Simulation summary

Na6Ge2S7 [C2/c], carriers: holes by HSE06 → smallest principal hole effective mass in HSE06 without spin-orbit coupling 3.25 m_e, HSE06 hole effective mass along the heaviest direction without SOC 12.53 m_e, assured m*_DOS,h (HSE06, no SOC) 4.80 m_e, p-type Fermi surface complexity factor calculated with HSE06 neglecting spin–orbit interaction 1.9, assured N_v*K* for holes (HSE06, no SOC) 1.5, minimum vertical VB1–VB2 splitting near the valence band edge (HSE06, no SOC) 0.00 eV